Calculated properties

formula & case & method & remark & quadrupole coupling C_Q of ¹¹⁵In [MHz] \\
\hline
amorphous InGaZnO4 of low density (5.24 g/cm³) & In atom (bonded to 5 O; 3.12 Å from the defect) at an O vacancy (charge +2; the missing O was bonded to 2 In and 2 Zn; nearest metals Zn at 2.3 Å, Zn at 3.1 Å, In at 3.1 Å and In at 3.2 Å) & LAK on r²SCAN geometries & such values missed their lab check, which had only other elements; a learned potential made the glass & -278 \\